When the reaction AlH(N(CH3)2)* → AlH* + N(CH3)2* on Al/Cu-terminated θ-CuAl2(101) is calculated with rev-vdW-DF2 (remark: this method puts whole depositions too far uphill), the reaction energy E_rxn, non-interacting separate adsorbates is 0.22 eV. We ran r2SCAN+rVV10//rev-vdW-DF2 on the reaction Ni(Cp)* → Ni(cyclo[CCHCHCHCH])* + H* on Al-terminated NiAl(100) (remark: this method puts whole depositions too far uphill) and found that its reaction energy E_rxn, non-interacting separate adsorbates is 0.16 eV. We ran optB88-vdW//rev-vdW-DF2 on the reaction Ti(N(CH3)2)Cl2* → Ti(N(CH3)2)Cl* + Cl* on Si/Ti-terminated C54-TiSi2(131) (axes a < b < c) (remark: this method puts whole depositions too far uphill) and found that its reaction energy E_rxn, non-interacting separate adsorbates is -0.02 eV. We ran optB88-vdW//rev-vdW-DF2 on the reaction Ru(C6H6)(chd)* → Ru(C6H6)* + chd* on Ru(10-11) (chd: 1,3-cyclohexadiene) (remark: this method puts whole depositions too far uphill; an adsorbate's ring lies on the surface, and has nearly left its metal) and found that its reaction energy E_rxn, non-interacting separate adsorbates is -2.81 eV. We ran RPBE//rev-vdW-DF2 on the reaction Hf(NH)Br4* → Hf(HBr)NBr3* on Hf/N-terminated HfN(100) (remark: this method puts whole depositions too far uphill) and found that its reaction energy E_rxn, non-interacting separate adsorbates is 2.22 eV. We ran rev-vdW-DF2 on r2SCAN+rVV10 geometries on the reaction As-Se + NH3 → As-NH2 + H-Se of one molecule with one As-Se bond in amorphous-phase As2Se3 (attack at the As of one AsSe3 unit, 2.42 Å bond taken as typical, leaving Se shared by 2 As with a bridging angle of 100°) (remark: the same calculation in r2SCAN+rVV10 missed its lab check on reaction energies; a learned potential made the glass) and found that its reaction energy relative to the gas-phase molecule and the pristine glass (negative = exothermic) is 1.33 eV. When the reaction Si-C + HCl → Si-Cl + H-C of one molecule with one Si-C bond in amorphous SiOCN with 11 at.% H (Si40O40N18C10H14 model) (one typical bond, r(Si–C) = 2.02 Å, CN(attacked Si) = 2 O + 2 C, CN(leaving C) = 4 Si, θ at C = 100°, 110°, 122° relative to the bond) is calculated with PBE0-D3(BJ) on r2SCAN+rVV10 geometries (remark: the same calculation in r2SCAN+rVV10 missed its lab check on reaction energies; the glass is a bond-switching model; other bonds change too), the reaction energy relative to the gas-phase molecule and the pristine glass (negative = exothermic) is -1.06 eV. When CH3C(CH)OH(a) → CH3C(CH)O(a) + H(a) on CoSi2(110)-Co/Si is calculated with r2SCAN+rVV10//rev-vdW-DF2 (remark: not checked against measurements), the reaction energy E_rxn, non-interacting separate adsorbates is -0.86 eV. When the reaction In-O-H* + SiCl4 → In-O-SiCl3* + HCl (next cycle's ligand exchange; following O-H* + InMe3 → O-InMe2* + CH4 and then O-InMe2* + H2O → O-InMe(OH)* + CH4 and then O-InMe(OH)* + H2O → O-In(OH)2* + CH4; the grafted In is bonded to one O and one OH of the surface) on SiO2(101) (α-cristobalite, 4.9 single silanols/nm²) (A_cell = 1.63 nm²) is calculated with HSE06-D3(BJ)//r2SCAN+rVV10 with a ωB97M-V cluster correction (remark: not checked against measurements; other bonds change too; the starting surface has a lower form), the reaction energy from separated reactants to separated products is -0.59 eV, the pre-desorption reaction energy E_rxn (vs. separated reactants) is -1.03 eV and the desorption energy E_des of the gaseous product is 0.44 eV. We ran r2SCAN+rVV10 on the reaction NH2* → NH* + H* (decomposition of an adsorbed fragment; the group's H moves to a surface N atom that is three or more bonds from its site, and its N atom bonds to a surface In atom that is two bonds from its site) at two bonded surface atoms (In-NH2 and N-H) on otherwise uncovered (11-20) surface of InN (in-plane supercell area 1.40 nm²) (remark: not checked against measurements) and found that its E_rxn is 0.77 eV and its reaction energy to the product, at the best site found is 0.65 eV. When the reaction Si-O + H2S → Si-SH + H-O of one molecule with one Si-O bond in organosilicate glass (SiCOH) with one methyl group to each Si (modelled as Si22C22O33H66) (mean over 3 typical bonds) is calculated with PBE0-D3(BJ) on r2SCAN+rVV10 geometries (remark: the same calculation in r2SCAN+rVV10 missed its lab check on reaction energies; the glass is a bond-switching model), the reaction energy relative to the gas-phase molecule and the pristine glass (negative = exothermic) is 0.81 eV. When the reaction SiBr2N(CH3)2* → N(CH3)2* + SiBr2* on Mo/Si-terminated tetragonal MoSi2(110) is calculated with RPBE//rev-vdW-DF2 (remark: not checked against measurements), the reaction energy E_rxn, non-interacting separate adsorbates is -0.04 eV. We ran rev-vdW-DF2//r2SCAN+rVV10 on the etch step (*Ge)(*GeH)2Ge• + XeF2(g) → (*Ge)(*GeH)2GeF + XeF(g) (the dangling bond taking F from XeF2) on Ge(110) with a monolayer of H (one on each outermost Ge atom) (A_cell = 1.36 nm²) (remark: not checked against measurements; other bonds change too) and found that its reaction energy from separated reactants to separated products is -2.03 eV, its energy change on forming the adsorbed products from the separated reactants is -4.35 eV and its desorption energy of the gas-phase product is 2.32 eV. We ran PBE0-D3(BJ) on r2SCAN+rVV10 geometries on the reaction Zn-O + HF → Zn-F + H-O of one molecule with one Zn-O bond in amorphous-phase Zn2SiO4 (bond length 2.03 Å, site chosen for a low product, attacked atom Zn (4 O), leaving atom O (1 Si, 2 Zn, at 91° and 139° to the bond)) (remark: the same calculation in r2SCAN+rVV10 missed its lab check on reaction energies; a learned potential made the glass; other bonds change too; the search is unsure in glasses with a metal; the molecule splits at another bond first; the attacked bond doesn't fully break) and found that its reaction energy relative to the gas-phase molecule and the pristine glass (negative = exothermic) is -1.60 eV. When the reaction O-AlMe(OiPr)* + H2O → O-Al(OH)(OiPr)* + CH4 (co-reactant's ligand exchange; following O-H* + AlMe2(OiPr) → O-AlMe(OiPr)* + CH4; the grafted Al is bonded to one O and one OH of the surface) on (0001)-oriented α-Al2O3 with a hydroxylated surface, 15.3 bridge-bonded OH per nm² (in-plane supercell area 1.37 nm²) is calculated with r2SCAN+rVV10 (remark: not checked against measurements), the overall reaction energy at the best site found, separated reactants to separated products is -1.80 eV. We ran r2SCAN+rVV10 on the reaction Ge-Se + HCl → Ge-Cl + H-Se of one molecule with one Ge-Se bond in amorphous-phase GeSe2 (attack at the Ge of one GeSe4 unit, 2.38 Å bond taken as typical, leaving Se shared by 2 Ge with a bridging angle of 80°) (remark: this method missed its lab check on reaction energies; a learned potential made the glass) and found that its reaction energy relative to the gas-phase molecule and the pristine glass (negative = exothermic) is 0.26 eV. We ran optB88-vdW//rev-vdW-DF2 on *CH3CCH → *CH2CCH + *H over Rh(100) (remark: not checked against measurements) and found that its reaction energy E_rxn, non-interacting separate adsorbates is 0.07 eV. When the reaction Hf(CH3O)(MeCp)2* → Hf(MeCp)2* + CH3O* on Si-terminated HfSi(210) (axes b < c < a) is calculated with rev-vdW-DF2 (remark: this method puts whole depositions too far uphill), the reaction energy E_rxn, non-interacting separate adsorbates is 0.83 eV. When the reaction Hf-O + H2S → Hf-SH + H-O of one molecule with one Hf-O bond in amorphous-phase HfO2 (single typical site: bond length 2.01 Å, Hf under attack with 5 O neighbors, departing O with 3 Hf neighbors and angles to the bond of 104° and 137°) is calculated with r2SCAN+rVV10 (remark: this method missed its lab check on reaction energies; a learned potential made the glass; other bonds change too; the search is unsure in glasses with a metal; the attacked bond doesn't fully break), the reaction energy relative to the gas-phase molecule and the pristine glass (negative = exothermic) is 2.39 eV. When the reaction O-H* + O-Ta(NMe2)4* → (O)2Ta(NMe2)3* + HNMe2 (later ligand exchange; following O-H* + Ta(NMe2)5 → O-Ta(NMe2)4* + HNMe2; the grafted Ta is bonded to two O of the surface) on hydroxylated m-ZrO2(001) with 7.5 bridging OH per nm² (A_cell = 1.07 nm²) is calculated with rev-vdW-DF2//r2SCAN+rVV10 (remark: not checked against measurements), the best-site reaction energy to the separated products is 0.52 eV and the ΔE_rxn to the adsorbed products, prior to product desorption is -0.54 eV. When Al(N(CH3)2)Br* ⟶ Al(N(CH3)2)* + Br* over the Al termination of D023-type ZrAl3(110) is calculated with optB88-vdW//rev-vdW-DF2 (remark: this method puts whole depositions too far uphill), the reaction energy E_rxn, non-interacting separate adsorbates is 0.41 eV. When the reaction SiI3N(C(CH3)(NCH(CH3)2))(CH(CH3)2)* → iPr-amd* + SiI3* on Ni/Si-terminated NiSi(010) (axes b < a < c) (iPr-amd: N,N'-diisopropylacetamidinate) is calculated with RPBE//rev-vdW-DF2 (remark: not checked against measurements; the surface itself rearranges; a lower, chelated state may have been missed; an adsorbate has partly split; may include a sideways shift of the top layer, which this method favours), the reaction energy E_rxn, non-interacting separate adsorbates is -1.34 eV. When HCOOH* dissociation into HCO* and OH* on I-precovered Mo(110) (5.3 I/nm²) (slab cell with a surface area of 1.12 nm²) is calculated with r2SCAN+rVV10//rev-vdW-DF2 (remark: not checked against measurements; the layer rearranges into a higher form than its reference, and a lower one may exist), the reaction energy E_rxn, non-interacting separate adsorbates is -1.35 eV. We ran HSE06-D3(BJ)//r2SCAN+rVV10 on the ligand transfer F* + NbCl5 → Cl* + NbFCl4, which hands Cl to a top Ga atom (originally bonded to 3 F and 2 O) on fluorinated β-Ga2O3(010), with 11.6 F per nm² (1.37 nm² cell) (remark: not checked against measurements; the ligand ends on another atom; the surface is metastable, as it has a lower form) and found that its ΔE_rxn from the most strongly bound state found to the separated products is 2.03 eV. When the ligand transfer F* + AlCl(CH3)2 → CH3* + AlFCl(CH3), which hands CH3 to the added Zr atom (originally bonded to 6 F) on β-ZrF4(100) slab with one ZrF4 unit added (1.54 nm² slab cell) is calculated with r2SCAN+rVV10 (remark: not checked against measurements; a surface atom is also pulled from its site), the energy of the adsorbed product state with respect to the separated reactants is -1.47 eV. We ran r2SCAN+rVV10 on the reaction Si-N + H2 → Si-H + H-N of one molecule with one Si-N bond in hydrogenated amorphous silicon carbonitride (SiCN:H) with 21% H (modelled as Si46N32C26H28) (at one 1.79 Å bond picked as typical, with the attacked Si bonded to 4 N, and the leaving N to 3 Si at angles of 115° and 124° to the bond) (remark: this method missed its lab check on reaction energies; the glass is a bond-switching model; this glass's gap and easiest reactions may be those of defects) and found that its reaction energy relative to the gas-phase molecule and the pristine glass (negative = exothermic) is 1.44 eV. When the reaction Ca-O + HF → Ca-F + H-O of one molecule with one Ca-O bond in amorphous-phase CaMgSi2O6 (at a representative 2.26 Å Ca–O bond, with the attacked Ca coordinated by 6 O, and the leaving O by 1 Si and 3 Ca at 90°, 117° and 127° to that bond) is calculated with r2SCAN on r2SCAN+rVV10 geometries (remark: the same calculation in r2SCAN+rVV10 missed its lab check on reaction energies; a learned potential made the glass; other bonds change too; the search is unsure in glasses with a metal; the molecule falls apart with no barrier; the attacked bond doesn't fully break; includes a lasting rearrangement of the glass), the reaction energy relative to the gas-phase molecule and the pristine glass (negative = exothermic) is 0.08 eV. We ran RPBE//r2SCAN+rVV10 on the reaction AsH2* + H* → AsH* + H2(g) (elimination from an adsorbed fragment; the group's H leaves with the other site's H, and its As atom bonds to that site) at two bonded surface atoms (In-AsH2 and As-H) on otherwise uncovered (110) surface of InAs (in-plane supercell area 1.57 nm²) (remark: not checked against measurements; the surface rearranged as it relaxed) and found that its ΔE to the non-interacting products (reaction energy) is 0.40 eV, its reaction energy with products still adsorbed is 0.45 eV and its E_des of the gaseous product is -0.05 eV. We ran r2SCAN+rVV10//rev-vdW-DF2 on CH3CH(CH3)NCHCH3(ads) → CH3CH(CH3)NCCH3(ads) + H(ads) on Al-terminated Ni2Al3(10-11) (remark: not checked against measurements) and found that its reaction energy E_rxn, non-interacting separate adsorbates is -0.04 eV. We ran PBE0-D3(BJ) on r2SCAN+rVV10 geometries on the reaction P=O + H2 → P(H)-OH of one molecule with one P=O bond in P-doped amorphous SiO2 (PSG) with eight Si atoms for every P atom (simulation cell Si32P4O74) (one typical 1.45 Å bond, attacked P center with r_P–O = 1.45/1.55/1.58/1.58 Å, O of P=O coordinated by 1 P) (remark: the same calculation in r2SCAN+rVV10 missed its lab check on reaction energies; the glass is a bond-switching model) and found that its reaction energy relative to the gas-phase molecule and the pristine glass (negative = exothermic) is 0.58 eV. We ran r2SCAN+rVV10//rev-vdW-DF2 on the surface reaction Al(CH3CH(CH2)CH3)3(ads) + RuCl4(ads) → Al(CH3CH(CH2)CH3)3Cl(ads) + RuCl3(ads) on Al/Ru-terminated RuAl(110) (remark: this method puts whole depositions too far uphill; the slab's lower magnetic state isn't used) and found that its reaction energy E_rxn, non-interacting separate adsorbates is 1.38 eV. When the dissociation of adsorbed SiH3CH3 into adsorbed CH3 and SiH3 on Si-terminated Mo3Si(110) with 8.9 preadsorbed Cl atoms per nm² (slab cell with a surface area of 1.35 nm²) is calculated with r2SCAN+rVV10//rev-vdW-DF2 (remark: not checked against measurements; the layer rearranges into a higher form than its reference, and a lower one may exist), the reaction energy E_rxn, non-interacting separate adsorbates is 1.64 eV.